compound & symmetry & case & functional & EA [eV] \\
\hline
Cs₄BeP₂(112̄0) surface & R3̄m & 14.9 Å slab & r2SCAN+SOC & 1.31 \\